[DFT-PBEsol] Q³ α-cristobalite SiO2(101) surface (4.9 SiOH nm⁻²), band of the Si-O stretch of OH bonded to Si (mixed with the bend of OH bonded to Si; the lower in wavenumber of 2 such; one mode per cell) at the reacting site after the step O-H* + Ru(EtCp)(dmpd) → O-Ru(dmpd)* + EtCpH (dmpd = 2,4-dimethylpentadienyl), 1.6 nm² cell (remark: not checked against measurements; the product may have lower forms): I_IR per cell (E ⊥ surface) = 76 km/mol